Relaxed structures from a DFT study of W substituting for Al at the coincidence interface of Al-terminated θ-CuAl2(001) with Ta-terminated WC-type TaN(0001)

They can include metastable forms and reference structures, such as a clean host or a free molecule. Learned potentials proposed many of the starting structures, and made any amorphous part.

A slab (Al62Cu31N45Ta60), relaxed in r2SCAN with the first 48 atoms held:
198
Lattice="6.0007 6.0007 0 -12.0015 6.0007 0 0 0 35.52" pbc="T T F"
N 1.68 2.054 13.746
N -9.531 5.256 13.701
N -1.928 5.659 13.749
N 5.671 6.046 13.747
N -4.745 6.469 13.737
N -7.523 7.259 13.728
N -5.535 9.249 13.729
N -1.137 2.862 13.8
N -3.934 3.651 13.75
N 3.668 4.057 13.757
N -6.737 4.447 13.77
N 0.883 4.844 13.791
N 2.879 6.842 13.792
N 0.071 7.654 13.776
N -2.721 8.462 13.771
Ta -2.366 4.076 15.233
Ta -5.137 4.861 15.187
Ta -7.973 5.676 15.172
Ta -0.339 6.023 15.22
Ta -10.721 6.429 15.155
Ta -3.154 6.846 15.186
Ta 1.687 8.048 15.224
Ta -8.712 8.436 15.191
Ta -3.969 9.682 15.174
Ta -6.727 10.421 15.196
Ta -1.525 1.22 15.271
Ta 0.488 3.234 15.269
Ta 2.478 5.23 15.32
Ta -5.948 7.657 15.251
Ta -1.124 8.832 15.311
Cu -6.841 4.748 17.242
Cu -3.059 8.53 17.239
Cu -9.945 7.494 17.337
Cu -5.804 11.642 17.342
Cu -2.603 2.602 17.419
Cu -0.912 4.29 17.423
Al -4.739 3.614 17.632
Al -9.335 5.018 17.601
Al -1.927 6.425 17.613
Al -4.758 6.456 17.589
Al 0.818 6.852 17.598
Al -8.035 9.699 17.561
Al -7.471 7.071 17.698
Al -5.394 9.16 17.7
Al -0.283 1.967 17.804
Al 1.44 4.119 17.8
Al 3.557 6.237 17.795
Al -1.16 8.836 18.72
Ta -1.534 1.257 6.514
Ta 0.467 3.257 6.514
Ta -2.331 4.054 6.514
Ta -5.13 4.853 6.507
Ta 2.467 5.257 6.514
Ta -7.932 5.655 6.5
Ta -0.331 6.055 6.515
Ta -10.735 6.458 6.503
Ta -3.13 6.854 6.507
Ta -5.932 7.655 6.5
Ta 1.669 8.055 6.515
Ta -8.735 8.458 6.504
Ta -1.13 8.854 6.508
Ta -3.932 9.655 6.5
Ta -6.734 10.458 6.504
N 1.665 2.059 7.98
N -1.133 2.856 7.99
N -3.932 3.654 7.987
N 3.665 4.059 7.981
N -6.732 4.454 7.979
N 0.867 4.856 7.99
N -9.534 5.257 7.973
N -1.931 5.655 7.987
N 5.665 6.059 7.98
N -4.732 6.455 7.978
N 2.867 6.856 7.99
N -7.534 7.258 7.973
N 0.069 7.655 7.988
N -2.731 8.455 7.979
N -5.534 9.258 7.974
Ta -1.528 1.251 9.416
Ta 0.472 3.252 9.416
Ta -2.326 4.05 9.415
Ta -5.126 4.849 9.405
Ta 2.473 5.251 9.417
Ta -7.927 5.65 9.396
Ta -0.326 6.05 9.416
Ta -10.73 6.452 9.399
Ta -3.126 6.85 9.405
Ta -5.927 7.651 9.397
Ta 1.674 8.05 9.416
Ta -8.729 8.452 9.401
Ta -1.125 8.849 9.409
Ta -3.927 9.65 9.396
Ta -6.729 10.452 9.402
N -9.531 5.253 10.846
N 1.667 2.058 10.859
N -1.131 2.853 10.879
N -3.93 3.651 10.87
N 3.667 4.057 10.863
N -6.73 4.449 10.861
N 0.871 4.853 10.88
N -1.928 5.653 10.87
N 5.666 6.056 10.86
N -4.731 6.454 10.858
N 2.87 6.853 10.881
N -7.53 7.255 10.851
N 0.07 7.653 10.875
N -2.726 8.454 10.861
N -5.532 9.254 10.851
Ta -1.529 1.252 12.337
Ta 0.471 3.251 12.337
Ta -2.327 4.05 12.325
Ta -5.129 4.849 12.311
Ta 2.473 5.251 12.34
Ta -7.926 5.649 12.295
Ta -0.324 6.051 12.329
Ta -10.731 6.453 12.293
Ta -3.126 6.853 12.311
Ta -5.928 7.652 12.303
Ta 1.672 8.048 12.33
Ta -8.728 8.453 12.305
Ta -1.126 8.85 12.333
Ta -3.925 9.65 12.296
Ta -6.73 10.452 12.306
Cu -3.777 1.955 19.345
Cu -9.158 8.384 19.332
Cu -6.709 10.833 19.32
Cu -0.308 5.468 19.352
Cu -6.289 5.258 19.457
Cu -3.563 7.986 19.453
Al -2.224 3.894 19.834
Al -10.598 6.271 19.922
Al -1.468 1.12 20.377
Al 0.569 3.159 20.388
Al -2.648 10.298 20.625
Al -5.483 3.164 20.736
Al 3.459 4.221 20.745
Al -4.242 5.961 20.732
Al 1.598 6.064 20.718
Al -7.389 7.199 20.663
Al -5.466 9.127 20.673
Al -1.465 7.226 20.768
Cu -3.404 2.185 21.693
Cu -0.525 5.111 21.703
Cu -9.496 8.045 21.68
Cu -6.383 11.213 21.674
Cu -6.443 5.194 21.837
Cu -3.492 8.172 21.879
Al 0.457 1.234 22.857
Al -1.439 3.131 22.931
Al 1.542 4.133 22.901
Al 3.516 6.098 22.904
Al 0.503 7.208 22.92
Al -7.422 9.107 22.906
Al -4.324 4.19 23.006
Al -8.546 6.03 22.985
Al -2.53 6.126 23.008
Al -1.47 9.165 22.952
Al -5.469 7.222 23.101
Al -4.475 10.098 23.127
Cu -3.457 2.071 24.097
Cu -9.515 8.104 24.123
Cu -6.499 11.245 24.126
Cu -6.359 5.148 24.215
Cu -0.483 5.163 24.159
Cu -3.541 8.112 24.562
Al -1.182 7.388 24.994
Cu -6.009 9.018 24.988
Al 0.458 3.115 25.207
Al 3.472 4.126 25.236
Al -10.332 6.01 25.155
Al -1.426 1.223 25.291
Al 1.541 6.056 25.319
Al -7.528 7.075 25.342
Al -5.284 3.176 25.379
Cu -2.163 3.721 25.418
Al -3.845 5.635 25.377
Al -8.126 4.098 25.515
Cu -3.496 1.976 26.624
Cu -4.28 9.721 26.594
Cu -6.12 5.183 26.665
Al -0.943 5.418 26.733
Cu -9.399 8.008 26.744
Cu -6.232 11.375 26.677
Al -5.219 7.464 26.834
Al -2.626 7.8 27.124
Al -7.176 9.291 27.43
Al 1.57 4.124 27.485
Al 3.563 5.897 27.503
Al 0.157 1.713 27.582
Al -9.954 5.755 27.834
Al -1.923 3.295 27.994
Al 1.018 6.681 28.046
Al -4.791 3.446 28.095
Al -7.573 6.841 28.19
Al -7.69 4.119 28.346
Al -2.741 5.708 28.951
Al -5.415 5.786 29.148
Al -1.042 7.731 29.324

A slab (Al61Cu31N45Ta60W), relaxed in r2SCAN with the first 48 atoms held:
198
Lattice="6.0007 6.0007 0 -12.0015 6.0007 0 0 0 35.52" pbc="T T F"
N 1.68 2.054 13.746
N -9.531 5.256 13.701
N -1.928 5.659 13.749
N 5.671 6.046 13.747
N -4.745 6.469 13.737
N -7.523 7.259 13.728
N -5.535 9.249 13.729
N -1.137 2.862 13.8
N -3.934 3.651 13.75
N 3.668 4.057 13.757
N -6.737 4.447 13.77
N 0.883 4.844 13.791
N 2.879 6.842 13.792
N 0.071 7.654 13.776
N -2.721 8.462 13.771
Ta -2.366 4.076 15.233
Ta -5.137 4.861 15.187
Ta -7.973 5.676 15.172
Ta -0.339 6.023 15.22
Ta -10.721 6.429 15.155
Ta -3.154 6.846 15.186
Ta 1.687 8.048 15.224
Ta -8.712 8.436 15.191
Ta -3.969 9.682 15.174
Ta -6.727 10.421 15.196
Ta -1.525 1.22 15.271
Ta 0.488 3.234 15.269
Ta 2.478 5.23 15.32
Ta -5.948 7.657 15.251
Ta -1.124 8.832 15.311
Cu -6.841 4.748 17.242
Cu -3.059 8.53 17.239
Cu -9.945 7.494 17.337
Cu -5.804 11.642 17.342
Cu -2.603 2.602 17.419
Cu -0.912 4.29 17.423
Al -4.739 3.614 17.632
Al -9.335 5.018 17.601
Al -1.927 6.425 17.613
Al -4.758 6.456 17.589
Al 0.818 6.852 17.598
Al -8.035 9.699 17.561
Al -7.471 7.071 17.698
Al -5.394 9.16 17.7
Al -0.283 1.967 17.804
Al 1.44 4.119 17.8
Al 3.557 6.237 17.795
Al -1.16 8.836 18.72
Ta -1.534 1.257 6.513
Ta 0.467 3.257 6.513
Ta -2.331 4.054 6.514
Ta -5.13 4.853 6.507
Ta 2.467 5.257 6.514
Ta -7.932 5.655 6.5
Ta -0.33 6.055 6.515
Ta -10.735 6.457 6.503
Ta -3.13 6.854 6.507
Ta -5.932 7.655 6.5
Ta 1.67 8.055 6.515
Ta -8.734 8.458 6.504
Ta -1.129 8.854 6.508
Ta -3.931 9.655 6.5
Ta -6.734 10.458 6.504
N 1.665 2.059 7.98
N -1.133 2.856 7.989
N -3.932 3.654 7.987
N 3.666 4.058 7.981
N -6.732 4.454 7.979
N 0.868 4.856 7.99
N -9.534 5.257 7.973
N -1.931 5.655 7.987
N 5.665 6.059 7.98
N -4.732 6.455 7.978
N 2.868 6.856 7.99
N -7.534 7.257 7.973
N 0.069 7.655 7.988
N -2.731 8.455 7.979
N -5.534 9.258 7.973
Ta -1.528 1.251 9.416
Ta 0.472 3.252 9.415
Ta -2.326 4.05 9.414
Ta -5.126 4.849 9.405
Ta 2.473 5.251 9.417
Ta -7.927 5.65 9.396
Ta -0.326 6.05 9.416
Ta -10.729 6.452 9.399
Ta -3.125 6.85 9.405
Ta -5.927 7.65 9.397
Ta 1.674 8.05 9.416
Ta -8.729 8.452 9.401
Ta -1.125 8.849 9.409
Ta -3.927 9.65 9.396
Ta -6.729 10.452 9.401
N -9.531 5.253 10.846
N 1.668 2.058 10.859
N -1.13 2.853 10.879
N -3.93 3.651 10.87
N 3.667 4.057 10.863
N -6.73 4.449 10.861
N 0.871 4.853 10.88
N -1.928 5.653 10.87
N 5.666 6.056 10.86
N -4.731 6.454 10.858
N 2.871 6.853 10.88
N -7.53 7.255 10.851
N 0.07 7.653 10.875
N -2.726 8.454 10.861
N -5.531 9.254 10.851
Ta -1.528 1.252 12.337
Ta 0.471 3.251 12.336
Ta -2.327 4.05 12.325
Ta -5.129 4.849 12.31
Ta 2.473 5.251 12.34
Ta -7.926 5.649 12.295
Ta -0.324 6.051 12.329
Ta -10.73 6.453 12.293
Ta -3.126 6.852 12.31
Ta -5.928 7.652 12.303
Ta 1.673 8.048 12.33
Ta -8.728 8.454 12.305
Ta -1.126 8.85 12.333
Ta -3.925 9.65 12.295
Ta -6.73 10.452 12.306
Cu -3.778 1.979 19.348
Cu -9.132 8.385 19.321
Cu -6.726 10.833 19.303
Cu -0.306 5.45 19.357
Cu -3.565 7.982 19.447
Cu -6.326 5.242 19.459
Al -2.289 3.958 19.854
Al -10.621 6.29 19.891
Al -1.498 1.15 20.385
Al 0.525 3.153 20.404
Al -5.467 9.138 20.642
Al -2.665 10.309 20.63
Al -5.535 3.128 20.739
Al 3.398 4.285 20.692
Al -4.257 5.94 20.677
Al 1.544 6.13 20.746
Al -7.392 7.175 20.679
Al -1.477 7.196 20.752
Cu -9.509 8.078 21.638
Cu -6.416 11.218 21.628
Cu -3.457 2.206 21.723
Cu -0.544 5.116 21.711
Cu -3.513 8.153 21.839
Cu -6.517 5.153 21.856
Al 0.458 1.233 22.788
Al -7.436 9.139 22.844
Al -1.446 3.14 22.93
Al -4.412 4.232 22.886
Al 1.544 4.185 22.883
Al 3.475 6.168 22.89
Al -8.597 6.048 22.997
Al -2.542 6.114 22.986
Al -5.547 7.201 23.017
Al 0.44 7.191 23.012
Al -1.52 9.095 23.003
Al -4.498 10.156 23.093
Cu -9.466 8.159 24.045
Cu -6.536 11.237 24.041
Cu -3.52 2.238 24.123
Cu -0.476 5.163 24.168
Cu -6.39 5.047 24.277
Cu -3.559 8.133 24.335
Cu -5.977 8.963 24.904
Al -1.434 1.214 25.227
Al 0.601 3.16 25.182
Al 3.555 4.126 25.305
Al 1.596 6.017 25.339
Al -10.657 6.373 25.288
Al -7.571 7.04 25.33
Al -2.597 10.275 25.296
Al -0.094 8.548 25.467
Cu -1.893 3.692 25.613
Al -4.208 4.472 25.566
Al -2.072 6.508 25.564
Al -4.904 7.075 26.216
Cu -3.6 2.107 26.484
Cu -6.423 11.199 26.547
Cu -6.452 4.998 26.703
Cu -9.358 7.993 26.703
Cu -4.503 9.609 26.824
Al -0.509 4.771 27.317
W -0.113 2.028 27.353
Al -6.924 8.963 27.366
Al 1.939 4.046 27.643
Al 3.873 6.304 27.843
Al -3.033 5.537 27.922
Al -1.214 7.561 27.918
Al -10.501 6.029 27.983
Al 1.259 6.657 28.048
Al -2.421 10.107 28.01
Al -7.851 6.652 28.135
Al -5.021 3.416 28.166
Al -2.275 3.037 28.407
Al -3.837 7.97 28.63
Al -5.513 5.938 28.979

A slab (Al61Cu31N45Ta60W), relaxed in r2SCAN with the first 48 atoms held:
198
Lattice="6.0007 6.0007 0 -12.0015 6.0007 0 0 0 35.52" pbc="T T F"
N 1.68 2.054 13.746
N -9.531 5.256 13.701
N -1.928 5.659 13.749
N 5.671 6.046 13.747
N -4.745 6.469 13.737
N -7.523 7.259 13.728
N -5.535 9.249 13.729
N -1.137 2.862 13.8
N -3.934 3.651 13.75
N 3.668 4.057 13.757
N -6.737 4.447 13.77
N 0.883 4.844 13.791
N 2.879 6.842 13.792
N 0.071 7.654 13.776
N -2.721 8.462 13.771
Ta -2.366 4.076 15.233
Ta -5.137 4.861 15.187
Ta -7.973 5.676 15.172
Ta -0.339 6.023 15.22
Ta -10.721 6.429 15.155
Ta -3.154 6.846 15.186
Ta 1.687 8.048 15.224
Ta -8.712 8.436 15.191
Ta -3.969 9.682 15.174
Ta -6.727 10.421 15.196
Ta -1.525 1.22 15.271
Ta 0.488 3.234 15.269
Ta 2.478 5.23 15.32
Ta -5.948 7.657 15.251
Ta -1.124 8.832 15.311
Cu -6.841 4.748 17.242
Cu -3.059 8.53 17.239
Cu -9.945 7.494 17.337
Cu -5.804 11.642 17.342
Cu -2.603 2.602 17.419
Cu -0.912 4.29 17.423
Al -4.739 3.614 17.632
Al -9.335 5.018 17.601
Al -1.927 6.425 17.613
Al -4.758 6.456 17.589
Al 0.818 6.852 17.598
Al -8.035 9.699 17.561
Al -7.471 7.071 17.698
Al -5.394 9.16 17.7
Al -0.283 1.967 17.804
Al 1.44 4.119 17.8
Al 3.557 6.237 17.795
Al -1.16 8.836 18.72
Ta -1.534 1.257 6.514
Ta 0.467 3.257 6.513
Ta -2.331 4.054 6.514
Ta -5.13 4.853 6.507
Ta 2.467 5.257 6.514
Ta -7.932 5.655 6.5
Ta -0.331 6.055 6.515
Ta -10.735 6.458 6.503
Ta -3.13 6.854 6.507
Ta -5.932 7.655 6.5
Ta 1.669 8.055 6.515
Ta -8.734 8.458 6.504
Ta -1.129 8.854 6.508
Ta -3.931 9.655 6.5
Ta -6.734 10.458 6.504
N 1.665 2.059 7.98
N -1.133 2.856 7.989
N -3.932 3.654 7.987
N 3.665 4.059 7.981
N -6.732 4.454 7.979
N 0.868 4.857 7.99
N -9.534 5.257 7.973
N -1.931 5.655 7.987
N 5.665 6.059 7.98
N -4.732 6.455 7.978
N 2.868 6.856 7.99
N -7.534 7.257 7.973
N 0.069 7.655 7.988
N -2.731 8.455 7.979
N -5.534 9.258 7.973
Ta -1.528 1.251 9.416
Ta 0.472 3.252 9.416
Ta -2.326 4.05 9.414
Ta -5.126 4.849 9.405
Ta 2.473 5.251 9.417
Ta -7.927 5.65 9.396
Ta -0.326 6.05 9.416
Ta -10.729 6.452 9.399
Ta -3.126 6.85 9.405
Ta -5.927 7.65 9.397
Ta 1.674 8.05 9.416
Ta -8.729 8.452 9.401
Ta -1.125 8.849 9.409
Ta -3.927 9.65 9.396
Ta -6.729 10.452 9.401
N -9.531 5.253 10.846
N 1.668 2.058 10.859
N -1.13 2.853 10.879
N -3.93 3.651 10.87
N 3.667 4.057 10.863
N -6.73 4.449 10.861
N 0.871 4.853 10.88
N -1.928 5.653 10.87
N 5.666 6.056 10.86
N -4.731 6.454 10.858
N 2.871 6.853 10.88
N -7.53 7.255 10.851
N 0.071 7.653 10.875
N -2.726 8.454 10.861
N -5.532 9.254 10.851
Ta -1.528 1.252 12.338
Ta 0.471 3.252 12.337
Ta -2.327 4.05 12.325
Ta -5.129 4.849 12.311
Ta 2.473 5.251 12.34
Ta -7.926 5.648 12.294
Ta -0.324 6.051 12.329
Ta -10.731 6.453 12.294
Ta -3.126 6.853 12.31
Ta -5.928 7.652 12.303
Ta 1.673 8.048 12.33
Ta -8.728 8.453 12.305
Ta -1.126 8.85 12.333
Ta -3.925 9.65 12.295
Ta -6.73 10.452 12.306
Cu -9.167 8.391 19.293
Cu -6.708 10.851 19.305
Cu -3.801 2.032 19.36
Cu -0.356 5.484 19.365
Cu -6.334 5.253 19.473
Cu -3.573 8.035 19.471
Al -2.329 4.01 19.836
Al -10.626 6.301 19.886
Al -1.517 1.184 20.358
Al 0.482 3.213 20.354
Al 3.279 4.399 20.509
Al -7.447 7.175 20.62
Al -8.651 4.345 20.654
Al -4.261 5.944 20.711
Al 1.476 6.208 20.742
Al -5.483 9.148 20.655
Al -5.56 3.183 20.79
Al -1.479 7.246 20.77
Cu -9.592 8.1 21.584
Cu -6.435 11.261 21.633
Cu -3.467 2.249 21.729
Cu -0.537 5.185 21.776
Cu -6.484 5.23 21.887
Cu -3.516 8.195 21.883
Al -7.576 9.225 22.554
Al 0.433 1.221 22.801
Al 1.505 4.197 22.797
Al 3.459 6.144 22.843
Al -1.479 3.176 22.926
Al -2.545 6.13 22.936
Al -5.627 7.347 22.932
Al -4.438 4.272 23.028
Al -8.543 6.122 23
Al 0.4 7.294 23.043
Al -1.496 9.236 23.026
Al -4.447 10.227 23.026
Cu -3.503 2.192 24.137
Cu -9.492 8.108 24.068
Cu -6.549 11.08 24.139
Cu -0.584 5.244 24.269
Cu -3.423 8.079 24.33
Cu -6.491 5.267 24.372
Cu -7.049 8.568 24.734
Al 0.454 2.974 25.004
Al 3.202 4.278 24.974
Al -1.557 1.044 25.214
Al -10.558 6.157 25.188
Al 1.485 6.248 25.316
Al -0.992 7.868 25.515
Cu -4.969 9.694 25.512
Al -2.488 10.17 25.527
Cu -1.973 3.503 25.566
Al -2.752 5.873 25.611
Al -4.687 3.874 25.651
Al -5.33 7.097 25.704
Al -8.127 6.869 26.031
Cu -3.467 1.94 26.8
Al -0.275 4.813 26.763
Cu -6.234 11.698 26.947
Cu -6.406 5.181 26.951
W -3.321 8.088 27.074
Al -7.062 9.396 27.088
Al 2.005 3.347 27.367
Al 3.397 5.621 27.442
Al -0.447 2.077 27.561
Cu -10.159 6.92 27.651
Al -4.296 10.433 27.834
Al -4.113 5.749 27.946
Al -2.362 3.801 28.151
Al 1.089 6.537 28.214
Al -1.528 6.646 28.231
Al -5.062 3.289 28.267
Al -1.686 9.58 28.321
Al -5.679 7.713 28.453
Al -7.976 6.337 28.667

A slab (Al62Cu31N45Ta60), relaxed in r2SCAN with the first 48 atoms held:
198
Lattice="6.0007 6.0007 0 -12.0015 6.0007 0 0 0 35.52" pbc="T T F"
N 1.68 2.054 13.746
N -9.531 5.256 13.701
N -1.928 5.659 13.749
N 5.671 6.046 13.747
N -4.745 6.469 13.737
N -7.523 7.259 13.728
N -5.535 9.249 13.729
N -1.137 2.862 13.8
N -3.934 3.651 13.75
N 3.668 4.057 13.757
N -6.737 4.447 13.77
N 0.883 4.844 13.791
N 2.879 6.842 13.792
N 0.071 7.654 13.776
N -2.721 8.462 13.771
Ta -2.366 4.076 15.233
Ta -5.137 4.861 15.187
Ta -7.973 5.676 15.172
Ta -0.339 6.023 15.22
Ta -10.721 6.429 15.155
Ta -3.154 6.846 15.186
Ta 1.687 8.048 15.224
Ta -8.712 8.436 15.191
Ta -3.969 9.682 15.174
Ta -6.727 10.421 15.196
Ta -1.525 1.22 15.271
Ta 0.488 3.234 15.269
Ta 2.478 5.23 15.32
Ta -5.948 7.657 15.251
Ta -1.124 8.832 15.311
Cu -6.841 4.748 17.242
Cu -3.059 8.53 17.239
Cu -9.945 7.494 17.337
Cu -5.804 11.642 17.342
Cu -2.603 2.602 17.419
Cu -0.912 4.29 17.423
Al -4.739 3.614 17.632
Al -9.335 5.018 17.601
Al -1.927 6.425 17.613
Al -4.758 6.456 17.589
Al 0.818 6.852 17.598
Al -8.035 9.699 17.561
Al -7.471 7.071 17.698
Al -5.394 9.16 17.7
Al -0.283 1.967 17.804
Al 1.44 4.119 17.8
Al 3.557 6.237 17.795
Al -1.16 8.836 18.72
Ta -1.534 1.257 6.513
Ta 0.467 3.257 6.513
Ta -2.331 4.054 6.514
Ta -5.13 4.853 6.507
Ta 2.467 5.257 6.514
Ta -7.932 5.655 6.5
Ta -0.331 6.055 6.515
Ta -10.735 6.458 6.503
Ta -3.13 6.854 6.507
Ta -5.932 7.655 6.5
Ta 1.669 8.055 6.515
Ta -8.734 8.458 6.504
Ta -1.129 8.854 6.508
Ta -3.931 9.655 6.5
Ta -6.734 10.458 6.504
N 1.665 2.059 7.98
N -1.133 2.856 7.989
N -3.932 3.654 7.987
N 3.665 4.059 7.981
N -6.732 4.454 7.979
N 0.868 4.856 7.99
N -9.534 5.257 7.973
N -1.931 5.655 7.987
N 5.665 6.059 7.98
N -4.732 6.455 7.978
N 2.868 6.856 7.99
N -7.534 7.258 7.973
N 0.069 7.655 7.988
N -2.731 8.455 7.979
N -5.534 9.258 7.973
Ta -1.528 1.251 9.416
Ta 0.472 3.252 9.415
Ta -2.326 4.05 9.414
Ta -5.126 4.849 9.405
Ta 2.473 5.252 9.417
Ta -7.927 5.65 9.396
Ta -0.326 6.05 9.416
Ta -10.729 6.452 9.399
Ta -3.126 6.85 9.405
Ta -5.927 7.651 9.397
Ta 1.674 8.05 9.416
Ta -8.729 8.453 9.401
Ta -1.125 8.849 9.409
Ta -3.927 9.65 9.396
Ta -6.729 10.452 9.401
N -9.531 5.253 10.847
N 1.667 2.058 10.859
N -1.13 2.853 10.879
N -3.93 3.651 10.87
N 3.667 4.057 10.863
N -6.73 4.449 10.861
N 0.871 4.853 10.88
N -1.928 5.653 10.87
N 5.666 6.056 10.86
N -4.731 6.454 10.858
N 2.871 6.853 10.88
N -7.53 7.255 10.851
N 0.07 7.653 10.875
N -2.726 8.454 10.861
N -5.532 9.254 10.851
Ta -1.529 1.252 12.337
Ta 0.471 3.252 12.336
Ta -2.327 4.05 12.325
Ta -5.129 4.849 12.311
Ta 2.473 5.251 12.34
Ta -7.926 5.649 12.295
Ta -0.324 6.051 12.329
Ta -10.731 6.454 12.294
Ta -3.126 6.853 12.311
Ta -5.928 7.652 12.303
Ta 1.673 8.048 12.329
Ta -8.728 8.453 12.305
Ta -1.126 8.85 12.333
Ta -3.925 9.65 12.296
Ta -6.73 10.452 12.306
Cu -3.781 2.002 19.344
Cu -9.168 8.388 19.301
Cu -6.7 10.838 19.304
Cu -0.363 5.479 19.37
Cu -6.297 5.268 19.452
Cu -3.566 8.036 19.479
Al -2.331 3.999 19.86
Al -10.614 6.295 19.89
Al -1.499 1.181 20.358
Al 0.497 3.207 20.363
Al 3.304 4.378 20.539
Al -8.658 4.337 20.641
Al -7.439 7.175 20.626
Al -5.519 3.18 20.742
Al -4.242 5.951 20.722
Al 1.491 6.187 20.731
Al -5.486 9.128 20.665
Al -1.468 7.254 20.787
Cu -9.571 8.1 21.603
Cu -6.425 11.261 21.626
Cu -3.446 2.235 21.714
Cu -0.53 5.188 21.775
Cu -6.481 5.217 21.85
Cu -3.512 8.181 21.901
Al -7.551 9.231 22.61
Al 0.44 1.246 22.805
Al 1.514 4.184 22.829
Al 3.464 6.134 22.834
Al -1.466 3.183 22.935
Al -5.63 7.334 22.95
Al -4.424 4.238 22.968
Al -8.545 6.105 22.97
Al -2.545 6.129 22.989
Al 0.442 7.283 23.015
Al -1.488 9.217 22.989
Al -4.45 10.208 23.023
Cu -3.513 2.202 24.135
Cu -9.441 8.124 24.082
Cu -6.525 11.131 24.117
Cu -0.531 5.244 24.244
Cu -6.446 5.214 24.294
Cu -3.363 8.083 24.413
Cu -7.008 8.591 24.81
Al -1.524 1.12 25.129
Al 0.515 3.025 25.093
Al 3.276 4.26 25.076
Al -10.49 6.207 25.153
Al 1.541 6.21 25.329
Al -8.481 4.304 25.396
Cu -1.964 3.559 25.518
Al -0.85 7.944 25.467
Cu -4.927 9.728 25.496
Al -4.593 4.015 25.615
Al -2.71 5.981 25.738
Al -5.411 6.98 25.682
Al -8.209 7.113 26.376
Cu -3.405 1.929 26.803
Al -0.396 4.961 26.772
Cu 5.769 5.771 26.807
Cu -6.603 5.133 26.905
Al -3.593 8.251 27.06
Al -6.774 9.421 27.209
Al -0.666 2.171 27.544
Al 1.879 3.61 27.497
Al 3.527 5.668 27.465
Al -4.186 10.793 27.624
Cu -10.366 7.223 27.657
Al -5.482 2.979 27.837
Al -2.598 3.944 28.019
Al -4.343 5.785 28.032
Al -1.491 7.005 28.122
Al 1.169 6.409 28.208
Al -6.279 7.292 28.583
Al -1.91 9.684 28.551
Al -8.561 6.255 29.076
